Computed values

When tetragonal Pd<sub>2</sub>AuSn (space group P4/mmm, No. 123) is calculated with PET-OMat-S (machine-learned potential), the volume is 17.3 Å³ per atom.
When CoAg2Cu (space group P4/mmm) is calculated with SevenNet-0 (machine-learned potential), the elastic constant C44 is 29.24 GPa, the Poisson's ratio (Hill average) is 0.378, the longitudinal speed of sound in a polycrystal is 3.757 km/s, the transverse speed of sound in a polycrystal is 1.665 km/s and the elastic Debye temperature is 228.2 K.
We ran r2SCAN-L on tetragonal Gd<sub>2</sub>MoO<sub>2</sub> (space group I4/mmm, No. 139) (under uniaxial strain of +2% in the [001] direction) and found that its net moment is 3.58 μB per atom.
We ran rVV10 on C2H12Ga2N2 (space group P21/c) and found that its mean electron mass is 1.01 electron masses.
When K2MnF4 (space group I4/mmm) is calculated with r²SCAN, the net moment is 0.71 μB per atom.
When rhombohedral Sn<sub>2</sub>GeS<sub>6</sub> (space group R-3, No. 148) (under 4 GPa pressure) is calculated with rev-vdW-DF2, the calculated band gap is 0.64 eV.
We ran PET-OMat-S (machine-learned potential) on triclinic SrCaMoO<sub>5</sub> (space group P1, No. 1) (remark: without LO-TO splitting) and found that its top optical phonon is 749 cm⁻¹.
When Sc5Ga3N8 (space group Cmm2) is calculated with mBEEF, the hole mass (harmonic mean over directions) is 0.489 m_e.